Calculated properties

According to PBEsol, PdNiO2 (R-3m) has a D(E) averaged from about 0.2 eV below to about 0.2 eV above EF of 0.642 states/eV per atom and a mean Fermi velocity ⟨vF⟩ of 2.989 10⁵ m/s.
At the HSE06 level, BeAg2SnTe4 (I-42m) (+2.25% shear strain between [100] and [001]) (remark: doubtful) shows a calculated band-gap energy of 0.36 eV.
According to PBEsol, Sn4SSe2Te (R3m) has a formation enthalpy of -0.41 eV per atom.
According to r²SCAN, Ta3Ge2Si4 (C222) has a D(E) averaged from about 0.2 eV below to about 0.2 eV above EF of 0.336 states/eV per atom.